HSE06 hybrid DFT run on V_O + F near the interface of a-HfO2 on a-Al2O3, 0.9 Å from interface 1 on the amorphous Al2O3 side (remark: one site in one model; not checked against measurements) finished: fluorine binding energy with respect to interstitial F 5.5 Å into amorphous Al2O3 (positive = bound), Fermi level at the conduction-band minimum of amorphous HfO2 = -0.97 eV